4H-SiC [P63mc], Ni on C's site, 4H polytype, quasi-cubic (k) C site, charge +2, Ni relaxed off the site, like an interstitial beside a vacancy by hybrid DFT (HSE06) (remark: from a small supercell, whose images affect the defect strongly) → length of each of the 2nd through 3rd shortest Ni–C contacts, counting neighbors of Ni and of its unrelaxed position 2.14 angstrom, Ni–C bond-stretching force constant k (2nd–3rd closest C among the neighbours of Ni and of its original site) 3.8 eV/Å², Ni–Si distance (4th nearest Si among the neighbors of Ni and of its original site) 3.33 angstrom, longitudinal spring constant between nickel and its 4th nearest silicon atom among the neighbors of its relaxed and initial positions -1.7 eV/Å²